DFT results

| Crystal | Symmetry | System | Method | Calculated bandgap energy [eV] | measured |
|---|---|---|---|---|---|
| Sn2Si3C4Ge | R3m, #160 | at a pressure of 3 GPa | HSEsol | 0.00 | - |
| K2PoI6 | I4/m, #87 | - | HSE06 | 2.45 | - |
| Be2CdZn2S5 | R3m, #160 | in the unit cell of Be2CdZn2Se5 | r2SCAN+SOC | 2.20 | - |
| Cs4TlCl5 | I4, #79 | uniaxial [100] strain of -2.4% | HSE06 | 5.21 | - |
| LiAlTe2 | I4/mcm, #140 | - | HSE06 | 1.86 | - |
| CaThI6 | C2/m, #12 | - | DD-r2SCANH+SOC | 4.33 | - |
| SrMg3Cu2 | P6/mmm, #191 | - | HSE06 | 0.00 | - |
| AgCu2PS4 | Pmn21, #31 | (001) in-plane biaxial strain of -1.6% | HSE06 | 2.43 | - |
| Cu3Au3Ga2 | Fmmm, #69 | - | r²SCAN | 0.00 | - |
| WPdNi4 | F-43m, #216 | - | HSE06 | 0.00 | - |
| In5GaAl2O12 | P1, #1 | (100) plane strained biaxially by +3%, remaining dimensions unchanged | DD-r2SCANH | 3.98 | - |
| In7NP3As3 | R3m, #160 | - | HSE06 | 0.00 | - |
| hexagonal InGaO3 | - | sheared by +1.5% between the [0001] and [11-20] axes | optB88-vdW | 1.59 | unstrained InGaO3 (β-Ga2O3 type, C2/m): band gap 3.3 eV (approximate) |
| WPt2Cu | P4/mmm, #123 | (100) in-plane biaxial strain of -1.5% | PBEsol | 0.00 | - |
| In5Sb3Te3 | Pmm2, #25 | - | CAM-B3LYP | 3.05 | - |
| TaZr2TiN2 | Amm2 | - | PBEsol | 0.00 | - |
| BeHg4Se5 | I-4, #82 | (001) plane strained biaxially by +2%, remaining dimensions unchanged | vdW-DF2 | 0.00 | - |
| antifluorite Li2O | - | - | LDA | 4.89 | band gap 8.0 eV (single crystal) |
| Na2BeGeSe4 | I-4, #82 | - | r2SCANh | 2.97 | - |
| Ca2As2O7 | C2/m | on the lattice of Ca2Ta2O7 | GW (G₀W₀@HSE06) | 6.43 | - |
| CuV2O6 | P-1, #2 | +1% strain along [001], no Poisson relaxation | HSE06 | 3.51 | - |
| alpha-Pt2Si | - | uniaxial [001] strain of -2% | HSE06 | 0.00 | - |
| BaZnO2 | Cmcm, #63 | (001) plane strained biaxially by -1.5%, remaining dimensions unchanged | HSE06 | 4.07 | - |
| RbAlBr6 | P1, #1 | - | revTPSS | 2.46 | - |
| Ca3SiF2 | Cmcm | - | HSE06 | 1.58 | - |
| LaLuCu2O2Se2 | P4mm, #99 | uniaxial [100] strain of -1.6% | r2SCAN+D4 | 1.53 | - |
| AgGaSeTe | I212121, #24 | in the unit cell of AgInSeTe | PBEsol | 0.00 | - |
| CdGa2SiN4 | I-42m, #121 | at a pressure of 10 GPa | HSE06 | 3.14 | - |
| HfZrB4 | Pmmm | - | HSE06 | 0.00 | - |
| ordered Hf0.5Ti0.5Nb4 | Cmmm, #65 | (010) plane strained biaxially by +4.5%, remaining dimensions unchanged | HSE06 | 0.00 | - |
| Ge2Si | I41/amd, #141 | - | LDA | 0.42 | - |
| Pb3ZnSTe2Se | Pm | +1.2% uniaxial strain along [001] | HSE03 | 1.09 | - |